DFT results

Task: estimate the r²SCAN result for P on the O site in monoclinic hafnium dioxide (on the O site with 3 Hf neighbours at a mean 2.08 Å, net spin 0 μB at charge +1 and 1 μB at charge 0) (remark: it has rearranged away from the named sites; a lower electronic state was found; one charge is never the lowest (negative U); such values missed their lab check).
Answer: lattice relaxation energy in charge state +1, starting from the relaxed structure of charge state 0 1.93 eV, HR factor, q = +1, starting at the q = 0 geometry 43, effective vibrational energy ħΩ of the charge +1 state along the +1/0 configuration coordinate 42 meV, lattice relaxation energy in charge state 0, starting from the relaxed structure of charge state +1 1.76 eV, HR factor, q = 0, starting at the q = +1 geometry 66 and effective vibrational energy ħΩ of the charge 0 state along the +1/0 configuration coordinate 23 meV